Sr3ZrTiRuO9 (P3m1) by GGA-PBE (remark: doubtful: it includes the strain energy of another functional's geometry) → alloy formation enthalpy from the P-3m1 parent compounds Sr3Ti2RuO9 and Sr3Zr2RuO9 1.243 meV per atom